Q: What does binary-encounter-Bethe (BEB) theory on Hartree-Fock orbitals with an ωB97M-V threshold give for gaseous Cp (name: cyclopentadienyl radical) (remark: not checked against measurements)?
A: The position of the maximum in the electron ionisation cross-section is 74 eV.

Q: What does binary-encounter-Bethe (BEB) theory on Hartree-Fock orbitals with an ωB97M-V threshold give for gaseous GeFCl3 (name: trichlorofluorogermane) (remark: not checked against measurements)?
A: The position of the maximum in the electron ionisation cross-section is 78 eV.

Task: estimate the binary-encounter-Bethe (BEB) theory on Hartree-Fock orbitals with an ωB97M-V threshold result for gaseous HOCO (name: hydroxyformyl radical) (remark: not checked against measurements).
Answer: position of the maximum in the electron ionisation cross-section 100 eV

Task: estimate the binary-encounter-Bethe (BEB) theory on Hartree-Fock orbitals with an ωB97M-V threshold result for gaseous Si2F6 (name: hexafluorodisilane) (remark: not checked against measurements).
Answer: position of the maximum in the electron ionisation cross-section 120 eV

Q: What does binary-encounter-Bethe (BEB) theory on Hartree-Fock orbitals with an ωB97M-V threshold give for gaseous MeCH=NH (name: ethanimine) (remark: not checked against measurements)?
A: The position of the maximum in the electron ionisation cross-section is 78 eV.

Q: What does binary-encounter-Bethe (BEB) theory on Hartree-Fock orbitals with an ωB97M-V threshold give for gaseous SiS2 (name: silicon disulfide) (remark: not checked against measurements)?
A: The position of the maximum in the electron ionisation cross-section is 59 eV.

Task: estimate the binary-encounter-Bethe (BEB) theory on Hartree-Fock orbitals with an ωB97M-V threshold result for gaseous C3F3 (name: trifluoropropargyl radical) (remark: not checked against measurements).
Answer: position of the maximum in the electron ionisation cross-section 105 eV

Q: What does binary-encounter-Bethe (BEB) theory on Hartree-Fock orbitals with an ωB97M-V threshold give for gaseous Et2S2 (name: diethyl disulfide) (remark: not checked against measurements)?
A: The position of the maximum in the electron ionisation cross-section is 69 eV.